Simulation summary

We ran MACE-MPA-0 (machine-learned potential) on CoZrN2Cl in F222 (+2.4% biaxial strain in the (001) plane) (remark: doubtful) and found that its energy relative to the unstrained cell is 4.370 meV/atom and its mean in-plane stress, positive in tension is 1.630 GPa.
We ran PBE on monoclinic GeN8Si5 in Pm ([100] axis strained uniaxially by +0.8%) and found that its energy relative to the unstrained cell is 0.569 meV/atom and its uniaxial stress, positive in tension is 2.222 GPa.
When Ni4GeSi3 in Pm (+3% biaxial strain in the (001) plane, other dimensions held) is calculated with GFN1-xTB (tight binding) (remark: doubtful: it relaxed to a cell whose proportions differ from the given one's by over 8%), the energy relative to the unstrained cell is 15.70 meV/atom and the mean in-plane stress, positive in tension is 5.382 GPa.
When alpha-Al2O3 (-2.4% biaxial strain parallel to (0001)) is calculated with SevenNet-0 (machine-learned potential), the energy relative to the unstrained cell is 17.59 meV/atom and the mean in-plane stress, positive in tension is -13.86 GPa.
When orthorhombic Ba2BiMn2Sb3 in Immm (-3% biaxial strain parallel to (001)) is calculated with PET-OMat-S (machine-learned potential), the energy relative to the unstrained cell is 8.531 meV/atom and the mean in-plane stress, positive in tension is -1.449 GPa.
We ran MACE-MPA-0 (machine-learned potential) on NbTi3C4 in R-3m (+1% biaxial strain in the (0001) plane) and found that its energy relative to the unstrained cell is 3.652 meV/atom and its mean in-plane stress, positive in tension is 5.454 GPa.
We ran PET-OMat-S (machine-learned potential) on tetragonal Ba2FeNbO6 in P4/mmm (-2% biaxial strain parallel to (110)) (remark: not the ground state) and found that its energy relative to the unstrained cell is 9.985 meV/atom and its mean in-plane stress, positive in tension is -5.901 GPa.
When MgZnTe2 in P3m1 (-1% biaxial strain in the (0001) plane) is calculated with PBE+D3(BJ), the energy relative to the unstrained cell is 1.528 meV/atom and the mean in-plane stress, positive in tension is -0.797 GPa.
We ran GFN1-xTB (tight binding) on tetragonal Si3Sn in P-4m2 ((001) biaxial strain, ε∥ = +3%, ε⊥ = 0) and found that its energy relative to the unstrained cell is 20.89 meV/atom and its mean in-plane stress, positive in tension is 4.290 GPa.
When tetragonal HfO4Ti in I-4m2 ([001] axis strained uniaxially by +3%) is calculated with PBEsol, the energy relative to the unstrained cell is 4.176 meV/atom and the uniaxial stress, positive in tension is 3.684 GPa.
We ran PBEsol on trigonal AgI3Na2 in P-3m1 ((0001) biaxial strain, ε∥ = +1.6%, ε⊥ = 0) and found that its energy relative to the unstrained cell is 2.285 meV/atom and its mean in-plane stress, positive in tension is 0.811 GPa.
When rhombohedral As2GaIn4P3 in R3m ((0001) biaxial strain, ε∥ = +2.4%, ε⊥ = 0) is calculated with PBE+D3, the energy relative to the unstrained cell is 12.75 meV/atom and the mean in-plane stress, positive in tension is 3.032 GPa.
We ran PBE on orthorhombic Al2B3N4P in Imm2 ([001], [100] shear strain component = +1.12%) and found that its energy relative to the unstrained cell is 0.707 meV/atom and its shear stress is 2.272 GPa.
We ran PBEsol on rhombohedral Co3NiRu3 in R3m ([0001] axis strained uniaxially by +3%) (remark: doubtful) and found that its energy relative to the unstrained cell is 13.17 meV/atom.
When hexagonal Laves phase Ru2Sc ((10-10) biaxial strain, ε∥ = +2.25%, ε⊥ = 0) is calculated with PET-OMat-S (machine-learned potential), the energy relative to the unstrained cell is 19.20 meV/atom and the mean in-plane stress, positive in tension is 7.860 GPa.
We ran PET-OMAD-S (machine-learned potential) on monoclinic GePd2Si in P21 (+1.5% biaxial strain parallel to (100)) and found that its energy relative to the unstrained cell is 2.480 meV/atom and its mean in-plane stress, positive in tension is 1.775 GPa.